First-principles data

orthorhombic ordered SrHf₀.₅Ti₀.₅O₃ (Amm2, No. 38) was studied in PBE (remark: doubtful), where its average electron effective mass equals 1.91 m_0. Within LDA, wurtzite-derived magnesium germanium nitride ((001)-plane biaxial strain: -3%, cell clamped out of plane) is found to have an average electron effective mass of 0.28 m_0. monoclinic ordered MgGa₀.₅Al₁.₅O₄ (C2/m, No. 12) (-0.8% (100) biaxial strain) was studied in PBE, where its average electron effective mass equals 0.34 m_0. orthorhombic ordered MoS₁.₅Te₀.₅ (Pmn2₁, No. 31) was studied in r2SCAN+D3(BJ), where its average electron effective mass equals 0.58 m_0. tetragonal Ba₂SrHf₃O₉ (P4/mmm, No. 123) was studied in PBEsol, where its average electron effective mass equals 0.46 m_0. rhombohedral LiInPBr (R3m, No. 160) was studied in LDA, where its average electron effective mass equals 0.41 m_0. cubic PbZrO₃ (lead zirconate) (Pm3̄m, No. 221) was studied in revPBE, where its average electron effective mass equals 0.27 m_0. trigonal ordered In₀.₅Al₀.₅P (P3m1, No. 156) was studied in MS2, where its average electron effective mass equals 0.36 m_0. Within r²SCAN, CsRbSiBrI5 (Imm2) (+0.8% biaxial strain in the (001) plane) is found to have an average electron effective mass of 0.34 m_0. ilmenite magnesium metastannate (-1% (0001) biaxial strain) was studied in WC, where its average electron effective mass equals 0.27 m_0. Within mBJ, tetragonal ordered Hf₀.₅Zr₀.₅O₂ (P4/mmm, No. 123) (at 8 gigapascals) is found to have an average electron effective mass of 1.12 m_0. orthorhombic Ba₃Ti₂O₇ (Fmm2, No. 42) (+1% (001) biaxial strain) was studied in r2SCAN+rVV10, where its average electron effective mass equals 0.96 m_0. tetragonal In₂Al₅As₇ (I4̄m2, No. 119) (+1.5% (110) biaxial strain) was studied in PBEsol, where its average electron effective mass equals 0.07 m_0. monoclinic ordered Hf₀.₅Zr₀.₅Sn₀.₅Ge₀.₅O₄ (Pm, No. 6) (ε_[001] = -1.5%, uniaxial) was studied in PBEsol, where its average electron effective mass equals 0.38 m_0. cubic Sn₃As₄ (P4̄3m, No. 215) was studied in PBEsol, where its average electron effective mass equals 0.08 m_0. Within WC, Na2PdC2 (P-3m1) is found to have an average electron effective mass of 0.22 m_0.